Compound, Space group, System, Method, Remark, Result
amorphous In-Ga-O with In:Ga = 1:2, -, "O atom (neighbours Ga at 1.88 Å (which has 4 O), Ga at 2.01 Å (5 O), In at 2.16 Å (5 O), In at 2.45 Å (5 O); 1.63 Å from the defect) at an O vacancy (charge +2; the missing O was bonded to 2 In and 1 Ga; nearest metals In at 2.1 Å, Ga at 2.2 Å, In at 2.5 Å, In at 2.9 Å and In at 3.1 Å)", LAK with a full core hole on r²SCAN geometries, such values missed their lab check; a learned potential made the glass; includes a lasting rearrangement of the glass, O K-edge NEXAFS onset shift referenced to the same atom without the defect 0.45 eV; E_centroid(with defect) − E_centroid(without defect) for the same atom's O K-edge absorption -0.22 eV
wurtzite GaN with Ca on 33.3% of the cation sites and Nb on 16.7% of the cation sites, -, "stress-free, one quasi-random Ga24Ca16Nb8N48 cell, lowest unconstrained path found for polarization reversal in 48 formula units", r²SCAN+rVV10, -, saddle-point volume per cation site 28.20 Å^3; saddle-point c/a ratio 1.551; theoretical energy gap (at the transition state) 1.35 eV
alpha-quartz SiO2, #154, "C_{O}-Hf_{Si} associate, ground-state configuration in each charge state", r2SCAN, the pair may not be bound; the supercell may bias an open shell's anisotropy; not checked against measurements, "slope of the defect formation energy versus biaxial strain in the (001) plane (tensile positive) for charge state 0 -133 meV/%; strain derivative of the defect formation energy for uniaxial stress along [100] (tensile strain positive), charge state 0, minimum over defect orientations -104 meV/%; dE_f/dε for uniaxial stress ∥ [100] (ε > 0 in tension, q = 0, max. over orientations) 23 meV/%"
clean InP(110), -, "reaction Si2H6(g) → SiH3* + SiH3* (dissociative adsorption; SiH3 goes to the In atom and SiH3 to the P atom) at two top atoms that face each other across a trough (bare In and bare P), 1.47 nm² cell", transition-state theory on rev-vdW-DF2//r²SCAN+rVV10, r2SCAN+rVV10 missed its lab check on barriers, log10 of the number of barrier crossings per second per free site from the gas at 1 Torr and 400 °C -1.0; log10 of the number of barrier crossings per second per free site from the gas at 1 Torr and 550 °C -0.5; log10 of the number of barrier crossings per second per free site from the gas at 1 Torr and 700 °C -0.1; log10(k/s⁻¹) from the adsorbed state at 400 °C 5.4; log10(k/s⁻¹) from the adsorbed state at 550 °C 6.5; log10(k/s⁻¹) from the adsorbed state at 700 °C 7.3
intermediate in the aqueous cleavage of the Si-O bond of Si(GeH3)3-OH (a cluster model of SiGe) by water (helped by H3PO4), -, "3 further explicit waters, etchant at 1 mol/L, associative path; at this point: adduct", ωB97M-V/SMD//B3LYP-D4, -, Wiberg bond order (WBO) of the silicon–oxygen bond to the leaving group 0.44; charge of the central Si in Knizia's intrinsic atomic orbital scheme 0.52 e; IAO charge on the leaving O -0.72 e
single Ru adatom on monolayer MoSe2, -, -, HSE06+D3(BJ)//r²SCAN+rVV10, the same calculation in r2SCAN+rVV10 missed its lab check on metal adatoms, atomic adsorption energy with respect to the isolated atom (negative means binding) -2.383 eV
a-AlOF, -, "ligand transfer F* + B(CH3)3 → CH3* + BF(CH3)2, which hands CH3 to a top Al atom (originally bonded to 4 F and 2 O), cell area 1.39 nm²", HSE06-D3(BJ)//r²SCAN+rVV10, not checked against measurements; includes a rearrangement after desorption; one site of one small amorphous model; the starting site has a lower form, desorption energy (E_des) of the gas-phase product -0.36 eV
β-Si3N4(0001) covered with NH2 (6.0 nm⁻²) and NH (6.0 nm⁻²), -, "band of the free N-H stretch of hydrogen-bonded NH2 bonded to Hf and Si (the lower in wavenumber of 2 such; one mode per cell) at the reacting site before the step N-H* + N-Hf(NH2)3* → (N)2Hf(NH2)2* + NH3 (earlier: HfCl4 binds at N-H and loses Cl as HCl, then NH3 replaces the grafted group's Cl with NH2, releasing HCl (three times)), simulation cell of 1.5 nm²", PBEsol, "not checked against measurements; rough, from few k-points", in-plane infrared intensity Ix + Iy per cell 11 km/mol